Simulation summary

DFT (PBEsol) predicts that AgAt$_4$In in I$\bar{4}$ (biaxial ε$_∥$ = -1.6%, (001) plane) (remark: doubtful) has a one-third of the trace of the high-frequency dielectric tensor of 6.650 and a zero-frequency electronic refractive index (directional average) of 2.579.

hybrid DFT (HSE06) predicts that Ge$_2$HgSn$_2$Te$_5$ in Imm2 has a formation enthalpy of -0.12 eV per atom.